Calculated properties

Crystal; Theory; Remark; Static dielectric constant
non-crystalline Al0.67Ti0.33O1.665; r2SCAN; a learned potential made the glass; 14.7
non-crystalline Ti0.56Ta0.34Zr0.1O2.17; r2SCAN; a learned potential made the glass; 25.3
non-crystalline Al0.63Y0.16Si0.14Hf0.07O1.605; r2SCAN; a learned potential made the glass; 9.83
non-crystalline Si0.55P0.23La0.12Ca0.1O1.955; r2SCAN; a learned potential made the glass; 6.76
non-crystalline Si0.77Zr0.18B0.05OxNy (N/(N+O) = 0.26); r2SCAN; a learned potential made the glass; 6.93
non-crystalline Hf0.78Zr0.12Ta0.1O2.05; r2SCAN; a learned potential made the glass; 19.0
amorphous Zn62Ga26In6Si6 oxide; r2SCAN; a learned potential made the glass; 12.3
non-crystalline Si0.66Ca0.21Y0.13OxNy (N/(N+O) = 0.29); r2SCAN; a learned potential made the glass; 9.74
non-crystalline Si0.95B0.05OxNy (N/(N+O) = 0.59); r2SCAN; a learned potential made the glass; 7.00
non-crystalline Hf0.76Ta0.24O2.12; r2SCAN; a learned potential made the glass; 20.4
non-crystalline Zr0.84Y0.16O1.92; r2SCAN; a learned potential made the glass; 22.9
amorphous Si29Ga28In22Al21 oxide; r2SCAN; a learned potential made the glass; 9.71
amorphous As13Se58S29; r2SCAN; a learned potential made the glass; 7.26
non-crystalline Ge16Se84; r2SCAN; a learned potential made the glass; 8.01
non-crystalline Si0.52Ca0.48OxNy (N/(N+O) = 0.19); r2SCAN; a learned potential made the glass; 9.43
non-crystalline Hf0.77Ti0.13Si0.1O2; r2SCAN; a learned potential made the glass; 18.3
non-crystalline As18Se82; r2SCAN; a learned potential made the glass; 9.63
non-crystalline Ga0.5Sn0.5O1.75; r2SCAN; a learned potential made the glass; 12.9
non-crystalline Si0.58Al0.37B0.05O1.79; r2SCAN; a learned potential made the glass; 4.94
non-crystalline Si0.83N0.1H0.07 (ρ = 2.191 g/cm³); r2SCAN; a learned potential made the glass; 14.7
non-crystalline In0.77Si0.17Ge0.06O1.615; r2SCAN; a learned potential made the glass; 13.5
amorphous Si66Ca34 oxynitride with 17% N; r2SCAN; a learned potential made the glass; 8.54
non-crystalline Hf0.67Ti0.25Ta0.08O2.04; r2SCAN; a learned potential made the glass; 19.4
non-crystalline Ge28Se67Sn5; r2SCAN; a learned potential made the glass; 8.42
non-crystalline Ti0.78Hf0.22O2; r2SCAN; a learned potential made the glass; 28.2
non-crystalline Zn0.38Sn0.36Al0.26O1.49; r2SCAN; a learned potential made the glass; 13.7
amorphous Si71P18Ca11 oxide; r2SCAN; a learned potential made the glass; 4.79
non-crystalline Zn0.43Si0.3In0.19Al0.08O1.435; r2SCAN; a learned potential made the glass; 9.89
amorphous B66Ba34 oxide; r2SCAN; a learned potential made the glass; 8.35
non-crystalline Zn0.6Al0.4O1.2; r2SCAN; a learned potential made the glass; 10.6
non-crystalline N0.38H0.32Si0.3 (ρ = 2.204 g/cm³); r2SCAN; a learned potential made the glass; 6.02
amorphous Hf63Si30Ti7 oxide; r2SCAN; a learned potential made the glass; 12.7